Computed values

r2SCAN-L gives inverse Heusler Fe2NiGa a mean density of states in a window of roughly ±0.2 eV centred on EF of 0.468 states/eV per atom, an average Fermi velocity of 4.293 10⁵ m/s, a spin polarization near the Fermi level of -7.54 % and a maximum site-projected spin moment of 2.679 Bohr magnetons.

r2SCAN meta-GGA predicts that InB4P5 in R3m has a mean density of states in a window of roughly ±0.2 eV centred on EF of 0.169 states/eV per atom.

HSE06 hybrid DFT gives Nb2VMn3 in P4/mmm (+2% biaxial strain in the (110) plane) a mean density of states in a window of roughly ±0.2 eV centred on EF of 0.224 states/eV per atom, a strain energy of 14.43 meV atom⁻¹ and a mean biaxial stress (tension positive) of 8.490 GPa.

MS1 gives TiAu2 in I4/mmm a mean density of states in a window of roughly ±0.2 eV centred on EF of 0.433 states/eV per atom, an average Fermi velocity of 3.198 10⁵ m/s, a spin polarization near the Fermi level of 47.22 % and a maximum site-projected spin moment of 0.378 Bohr magnetons.

BEEF-vdW predicts that Sr2Cu2Ga in Immm has a mean density of states in a window of roughly ±0.2 eV centred on EF of 0.600 states/eV per atom.

vdW-DF3-opt2 predicts that Y2NiSi in Amm2 (on the lattice of Y2IrSi) has a mean density of states in a window of roughly ±0.2 eV centred on EF of 0.943 states/eV per atom and an average Fermi velocity of 2.219 10⁵ m/s.

BEEF-vdW gives Cu2HgSiSeTe3 in Cm a mean density of states in a window of roughly ±0.2 eV centred on EF of 0.045 states/eV per atom.

DFT-LDA gives Mo3Au2 in I4/mmm a mean density of states in a window of roughly ±0.2 eV centred on EF of 0.732 states/eV per atom.

OFR2 predicts that MoPt3 in Pmmn has a mean density of states in a window of roughly ±0.2 eV centred on EF of 0.694 states/eV per atom.

rVV10 gives Ca2IrNi in R3m a mean density of states in a window of roughly ±0.2 eV centred on EF of 1.153 states/eV per atom, an average Fermi velocity of 2.064 10⁵ m/s, a spin polarization near the Fermi level of -18.22 % and a maximum site-projected spin moment of 0.107 Bohr magnetons.

r2SCAN meta-GGA gives Ca2La2Ru in P4/mmm a mean density of states in a window of roughly ±0.2 eV centred on EF of 0.891 states/eV per atom, a ħω_p (directional average) of 2.694 eV, a Drude plasma frequency for light polarized in the basal plane of 2.813 eV, a direction-averaged ρλ of 28.34 10⁻¹⁶ Ω m² and a (ρλ)_ab of 26.09 10⁻¹⁶ Ω m².

OFR2 predicts that MnCrB2 in Amm2 (on the lattice of WCrB2) has a mean density of states in a window of roughly ±0.2 eV centred on EF of 0.592 states/eV per atom, an average Fermi velocity of 2.205 10⁵ m/s, a spin polarization near the Fermi level of 31.88 % and a maximum site-projected spin moment of 2.596 Bohr magnetons.

DFT (PBEsol) gives Ru7Cu in Fm-3m (remark: doubtful) a mean density of states in a window of roughly ±0.2 eV centred on EF of 1.346 states/eV per atom.

TM gives SnGe5C2 in R3m (-1.5% biaxial strain in the (0001) plane) a mean density of states in a window of roughly ±0.2 eV centred on EF of 0.108 states/eV per atom.

r2SCAN meta-GGA predicts that Ag5Sn in R32 (+2.4% biaxial strain in the (10-10) plane) has a mean density of states in a window of roughly ±0.2 eV centred on EF of 0.258 states/eV per atom, a strain energy of 7.714 meV atom⁻¹ and a mean biaxial stress (tension positive) of 2.809 GPa.

HSE06 hybrid DFT gives HfMnCuRh in F-43m (on the lattice of HfMnIrRh) a mean density of states in a window of roughly ±0.2 eV centred on EF of 0.488 states/eV per atom, a spin polarization near the Fermi level of 9.26 % and a maximum site-projected spin moment of 4.415 Bohr magnetons.

r2SCAN+SOC gives TiTa2Nb5 in I4/mmm (on the lattice of TiTa2W5) a mean density of states in a window of roughly ±0.2 eV centred on EF of 1.350 states/eV per atom.

LDA+U predicts that HoCo3B2 in P6/mmm (+1.5% uniaxial strain along [11-20]) (remark: doubtful) has a mean density of states in a window of roughly ±0.2 eV centred on EF of 0.551 states/eV per atom and a spin polarization near the Fermi level of -6.47 %.

r2SCAN meta-GGA predicts that Hf3VN4 in Pmmm (on the lattice of Hf3TiN4) has a mean density of states in a window of roughly ±0.2 eV centred on EF of 0.234 states/eV per atom, a spin polarization near the Fermi level of -14.70 % and a maximum site-projected spin moment of 1.966 Bohr magnetons.

N12 gives GaGe2Bi in I-42d a mean density of states in a window of roughly ±0.2 eV centred on EF of 0.105 states/eV per atom.

r2SCAN+SOC gives Cu2Ag in P4/nmm (on the lattice of Cu2Sn) a mean density of states in a window of roughly ±0.2 eV centred on EF of 0.272 states/eV per atom.

WC predicts that LaAu4Sn in P6/mmm has a mean density of states in a window of roughly ±0.2 eV centred on EF of 0.491 states/eV per atom.

optB88-vdW gives BaAgZnIn in R3m a mean density of states in a window of roughly ±0.2 eV centred on EF of 0.766 states/eV per atom and an average Fermi velocity of 3.928 10⁵ m/s.

SCAN+rVV10 predicts that NbPd2 in Immm has a mean density of states in a window of roughly ±0.2 eV centred on EF of 0.597 states/eV per atom and an average Fermi velocity of 5.674 10⁵ m/s.

BEEF-vdW predicts that Rh2AuZn3 in Cmmm has a mean density of states in a window of roughly ±0.2 eV centred on EF of 0.213 states/eV per atom.

r2SCAN+SOC gives HfTaC2 in Pmmn a mean density of states in a window of roughly ±0.2 eV centred on EF of 0.253 states/eV per atom.

LAK predicts that IrPdCuAl in F-43m has a mean density of states in a window of roughly ±0.2 eV centred on EF of 0.354 states/eV per atom and an average Fermi velocity of 5.824 10⁵ m/s.

r2SCAN+SOC predicts that WGa2 in R-3m has a mean density of states in a window of roughly ±0.2 eV centred on EF of 0.625 states/eV per atom.

LDA (VWN) predicts that Ba2SrCaAu in P4/mmm has a mean density of states in a window of roughly ±0.2 eV centred on EF of 0.845 states/eV per atom.

DFT (PBEsol) gives Ta2Os in P-3m1 a mean density of states in a window of roughly ±0.2 eV centred on EF of 0.397 states/eV per atom, a modulus of rigidity (Hill average) of 128.4 GPa, an aggregate Young's modulus Y (VRH) of 334.0 GPa, an elastic modulus C11 of 445.0 GPa, an elastic modulus C12 of 190.0 GPa and an elastic modulus C13 of 203.2 GPa.

N12 predicts that TaSi2C3 in P3m1 has a mean density of states in a window of roughly ±0.2 eV centred on EF of 0.406 states/eV per atom, a modulus of rigidity (Hill average) of 93.25 GPa, an aggregate Young's modulus Y (VRH) of 245.8 GPa, an elastic modulus C11 of 431.6 GPa, an elastic modulus C12 of 135.9 GPa and an elastic modulus C13 of 110.2 GPa.

DFT (PBEsol) predicts that NiSbSe in Pmn21 (on the lattice of CuSbSe) has a mean density of states in a window of roughly ±0.2 eV centred on EF of 0.622 states/eV per atom, a ħω_p (directional average) of 4.070 eV and a direction-averaged ρλ of 13.82 10⁻¹⁶ Ω m².